Simulation summary

With DFT (r2SCAN), we obtain for NaLiO2 (Cmcm) (remark: doubtful: it includes the strain energy of another functional's geometry) a formation energy referenced to the P63/mmc phases of LiO and NaO of 98.53 meV per atom.
Calculations on Na7LiO8 (C2/m) with SevenNet-l3i5 (machine-learned potential) (remark: doubtful: the cell and its end members may not have kept one structure) yield a formation energy referenced to the P63/mmc phases of LiO and NaO of 39.73 meV per atom.